1. Be1 Hg3 Te4 in R3m: r²SCAN (remark: doubtful: so small a gap may close between the k-points) calculated VBM–CBM gap 0.03 eV
2. Cd1 Mg1 Se6 Zn4 in P3m1, -2.25% uniaxial strain along [1-100]: r2SCANh calculated VBM–CBM gap 1.98 eV
3. B2Br3I3 in Pm, at 6 GPa: HSE06+D3 calculated VBM–CBM gap 3.08 eV
4. Bi1 S1 Te1 in C2/m, +2% biaxial strain in the (001) plane, other dimensions held: HSE06 calculated VBM–CBM gap 0.00 eV
5. Nb2 Os3 Sn2 in R3m, -3% uniaxial strain along [0001]: PBEsol calculated VBM–CBM gap 0.00 eV
6. Rb6H4ClF in C2/m, on the lattice of K6H4ClF: DSH calculated VBM–CBM gap 6.35 eV
7. Au1 Ga1 S2 in P42/m: M05-2X calculated VBM–CBM gap 6.75 eV
8. Au4 Li3 in Immm: HSE06 calculated VBM–CBM gap 0.00 eV